Computed values

CaSn2P2 in R-3m by r2SCAN+rVV10 → ⟨V$_{Bader}$⟩(Ca) 13.9 Å3, ⟨V$_{Bader}$⟩(Sn) 24.0 Å3, ⟨V$_{Bader}$⟩(P) 29.6 Å3